Simulation summary

r2SCAN predicts that hexagonal AlFe6GaSi4 (space group P6/mmm, #191) has a ΔE_mix vs. P6/mmm Fe3GaSi2 and P6/mmm Fe3AlSi2 of -0.770 meV per atom, a Poisson's ratio (Hill) of 0.222, a v_L (polycrystal) of 7.131 km/s, a S-wave velocity of the polycrystalline material of 4.262 km/s and a Debye temperature from elastic constants of 591.5 K. r2SCAN predicts that the (10-11) surface of MgBe2N2 (space group P-3m1) (13.6 Å film) has an E_vac − E_CBM of 0.94 eV. rVV10 predicts that a neutral S-on-Se antisite (site 2 of 5) in W3Mo2S5Se5 (space group Cm) (30-atom cell) has a theoretical largest spacing between adjacent energy levels near the Fermi level of 0.886 eV and a theoretical energy gap between occupied and unoccupied states of 0.886 eV. AM05 predicts that Ga substituting for In (4-fold site) in InBr2 (space group Pnna) (1 in 16) has a theoretical largest spacing between adjacent energy levels near the Fermi level of 2.268 eV and a theoretical energy gap between occupied and unoccupied states of 2.268 eV. LDA predicts that a sheet of HfZrVS6 (space group R3) (2 layers) has a DOS within ~0.2 eV of E_F of 0.539 states/eV per atom, a spin polarization near the Fermi level of 98.12 % and a maximum local spin moment of 0.957 Bohr magnetons. HSE06 predicts that the (100) surface of LaRu2GeN (space group Cmcm) (5.9 Å film) (remark: doubtful: it includes the strain energy of another functional's geometry) has a γ_surf of 1.79 J m⁻². BLYP predicts that Zr-site La in orthorhombic O8W2Zr (space group Pmn2_1, #31) (site fraction 1/4) (remark: doubtful: it includes the strain energy of another functional's geometry) has a substitution energy of 2.52 eV. r2SCAN predicts that orthorhombic CuFePt (010) (space group Imm2, #44) (9.1 Å thin film) has a γ_surf of 2.18 J m⁻². r2SCAN predicts that hexagonal GeZr2 (10-10) (space group P-62m, #189) (6.4 Å thin film) has a vacuum work function of 3.77 eV. r2SCAN+rVV10 gives Sb substituting for Mo (site 1 of 3) in Mo3SnS7Te (space group P3m1) (8.33% Sb) a unit cell dimension a of 3.364 Å, a lattice parameter c of 24.92 Å, a mean dopant–neighbour distance over the 6 closest atoms of 2.569 Å and a per-atom volume change ΔV/V_0 of 1.866 %. LDA predicts that tetragonal HfInSc2 (110) (space group P4/mmm, #123) (9.2 Å thin film) (remark: doubtful: it includes the strain energy of another functional's geometry) has a γ_surf of 1.49 J m⁻². PBEsol predicts that trigonal In2TaTi3 (11-20) (space group P-3m1, #164) (9.3 Å thin film) has a vacuum work function of 4.56 eV. r2SCAN gives Ba6Au2Al (space group Fmmm) a volume per atom of 43.3 Å³/atom. PBEsol predicts that tetragonal Na5O4PTe (space group P4/nmm, #129) (remark: doubtful) has an orientationally averaged effective hole mass (harmonic average) of 1.621 m_0. HSE12s gives rhombohedral Cu6Pt (space group R-3m, #166) a DOS within ~0.4 eV of E_F of 0.217 states/eV per atom. r2SCAN gives a (110) slab of In2Ir (roughly 9 angstroms thick) a theoretical VBM–CBM gap of 0.00 eV. r2SCAN predicts that O-site Br (site 3 of 9) in triclinic Cu3Mo2O9 (space group P-1, #2) (site fraction 1/18) has a unit cell dimension a of 7.231 Å, a b-axis length of 8.510 Å, a lattice parameter c of 8.510 Å, a mean dopant–neighbour distance over the 2 closest atoms of 2.453 Å and a per-atom volume change ΔV/V_0 of 10.73 %. SOGGA predicts that a free-standing 2D crystal of At2Sn has a theoretical largest spacing between adjacent energy levels near the Fermi level of 1.483 eV and a theoretical energy gap between occupied and unoccupied states of 1.483 eV. HSE06 gives rhombohedral O8Sr3V2 (space group R-3m, #166) a theoretical VBM–CBM gap of 5.19 eV. As measured, it has an optical gap of 3.85 eV (rhombohedral, fundamental absorption boundary, optical absorption). HSE06 predicts that Ga-site Fe in triclinic As3GaIn3Sb (space group P1, #1) (site fraction 1/4) has a theoretical energy gap between occupied and unoccupied states of 0.146 eV, a net spin magnetization integrated over the cell of 5 Bohr magnetons and a maximum local spin moment of 3.702 Bohr magnetons. SCAN+rVV10 predicts that Fe15PdB8 (space group Imm2) has a DOS within ~0.4 eV of E_F of 0.456 states/eV per atom, a spin polarization near the Fermi level of -42.43 % and a maximum local spin moment of 2.581 Bohr magnetons. PET-OMat-S (machine-learned potential) predicts that Ge-site As in orthorhombic CdGeRb2 (space group Cmcm, #63) (site fraction 1/8) has a substitution energy of -0.69 eV. HSEsol gives tetragonal GaN4PZn2 (100) (space group I-4, #82) (11.1 Å thin film) a valence band maximum below the vacuum level of 6.96 eV. HISS gives orthorhombic CCr3N (110) (space group Cmcm, #63) (10.5 Å thin film) a DOS within ~0.2 eV of E_F of 0.246 states/eV per atom.